Cu3AgBi2O6 (P21/c) by BEEF-vdW (remark: doubtful: it includes the strain energy of another functional's geometry) → Ag₂BiO₃–Cu₂BiO₃ mixing energy (Pc endmembers as reference) -3.722 meV/atom
CuAg3Bi2O6 (Pc) by AM05 (remark: doubtful: it includes the strain energy of another functional's geometry) → Ag₂BiO₃–Cu₂BiO₃ mixing energy (Pc endmembers as reference) 19.49 meV/atom